First-principles data

| crystal | space group | system | functional | remark | orientationally averaged effective hole mass (harmonic average) [m0] |
|---|---|---|---|---|---|
| Al3Ga4Sb4As3 | Imm2 | - | LDA | - | 0.109 |
| YSeCl | Pmmn | - | HSE06+D3 | doubtful | 0.684 |
| Cd4STe3 | P-43m | in the Hg4STe3 lattice | LDA | - | 0.123 |
| Cs2TeCl2Br4 | I4/mmm | - | GGA-PBEsol | - | 1.294 |